SrAg₂GeS₄ (space group #23) / Boltzmann equation in r2SCAN+rVV10 / mode-averaged phonon linewidth normalized by frequency at 300 K in r2SCAN with van der Waals corrections: 8.4 %